First-principles data

GGA-PBE gives the (110) surface of zinc-blende SiGe (space group F-43m) (9.8 Å film, hydrogen-capped) an electron affinity of 3.44 eV. HSE gives the (11-20) surface plane of Cd1 Hg1 Se2 (space group P3m1) (6.6-Å-thick slab) an electron affinity of 4.14 eV.